First-principles data

Within DFT (PBEsol), a (110)-oriented Ge2 Li1 N3 surface [Cmc21, no. 36] (4.8 Å slab) is found to have an ionization potential (IP) of 5.45 eV.